{"formula": "T′-lanthanum copper oxide", "case": "(100) facet, t_film = 5.9 Å", "xc": "optB88-vdW", "remark": "doubtful: it includes the strain energy of another functional's geometry", "surface energy [J/m²]": 1.24}